DFT results

Compound  System  Method  Remark  Result
β-Si3N4(0001) with 6.0 F and 6.0 NH per nm²  one impact of a neutral 50 eV Ar atom, incident along the normal, on a line that passes 0.15 Å from H 0.7 Å above the top and 0.52 Å from N 0.2 Å below the top, slab at 0 K, at the moment of the greatest force on the projectile  r2SCAN molecular dynamics  one trajectory, not a mean  instantaneous force on the projectile 26.3 eV/Å; rNN(projectile–H) 1.45 Å; height of the topmost host atom minus that of the projectile -1.27 Å; projectile kinetic energy 32.12 eV
cubic scandia  vacant Sc site paired with La replacing Sc, in the lowest-energy configuration along its migration path  hybrid DFT (HSE06)  a rival form or path lies close; not checked against measurements  lowest eigenvalue of the elastic dipole tensor in charge state -3, with the Fermi level at the VBM (positive for lattice expansion) 20.1 eV; middle principal elastic dipole moment at charge -3, Fermi level at VBM (sign convention: positive expands the crystal) 31.0 eV; largest eigenvalue of the defect force-dipole tensor at charge -3, with the Fermi level at the valence band edge (positive when the defect expands the lattice) 32.7 eV